Calculated properties

## MgPd6Au [P4/mmm]
EAM (force field) results
shear modulus (Hill average): 34.64 GPa
Young's modulus (Hill average): 96.53 GPa
elastic constant C11: 172.9 GPa
elastic constant C12: 137.1 GPa
elastic constant C13: 139.7 GPa
elastic constant C33: 180.9 GPa

## CuHfTiBi3 [Pmm2], +6.75% shear, axes [001] and [100]
GGA-PBE results
density of states within about 0.2 eV of the Fermi level: 0.660 states/eV per atom